{"compound": "HfZr₂S₃Se₃", "space_group": "No. 146", "method": "B3LYP", "theoretical energy band gap [eV]": 1.78}